Calculated properties

| formula | symmetry | case | theory | remark | result |
|---|---|---|---|---|---|
| NiGeO₃ | R3̄ | R-3 order with 25% unlike pairs | HSE06 | - | computed E_g 4.68 eV |
| BaMoSe₃ | P6₃/mmc | - | optPBE-vdW | doubtful | electronic DOS in a window of about ±0.2 eV centered on the Fermi energy 0.445 states/eV per atom |
| Sc₄CoAu₂Ga | R3̄m | - | HSE06 | - | C33 189.6 GPa; C44 33.67 GPa; Poisson's ratio (Hill) 0.338; aggregate compressional wave velocity V_P 4.477 km s⁻¹; aggregate shear-wave velocity V_S 2.216 km s⁻¹; θ_D from the mean sound velocity 280.9 K |
| Pt7Si | Fm-3m | - | LDA | - | electronic DOS in a window of about ±0.2 eV centered on the Fermi energy 1.080 states/eV per atom |
| Fe4IrNiSi2 | P-4m2 | - | PET-OMat-S (machine-learned potential) | - | frequency of the lowest Γ-point optical mode (negative values denote imaginary frequencies) 92.57 cm^-1 |
| MnScSb2 | P-3m1 | - | PET-OMat-S (machine-learned potential) | - | C44 67.05 GPa; Poisson's ratio (Hill) 0.240; aggregate compressional wave velocity V_P 4.210 km s⁻¹; aggregate shear-wave velocity V_S 2.463 km s⁻¹; θ_D from the mean sound velocity 287.2 K |
| SrH₂S₂ | P3̄m1 | - | r²SCAN+rVV10 | - | compression modulus 18 GPa |
| beryllium diphosphide (BeP₂) | P2₁/c | at 2.5 GPa | r2SCAN | doubtful | average electron effective mass 0.43 m₀ |